With r2SCAN, we obtain for RhPdGa2 [P4/mmm] an average volume per atom of 14.1 Å^3/atom.